Formula	Space group	Case	Theory	Result
VGa₃(1 0 0) slab	I4/mmm, tetragonal	t_film = 9.2 Å	PBEsol	work function 4.58 eV
Cu5Al	-	(10-10) film, about 8 Å thick ({11-20} on the underlying hexagonal axes), with Co for the outermost Cu	PBEsol	density of electronic states g(E) within roughly 0.2 eV on either side of the Fermi level 0.905 states/eV per atom; spin polarization P close to the Fermi level -61.39 %; max. atomic spin moment ms 1.588 Bohr magnetons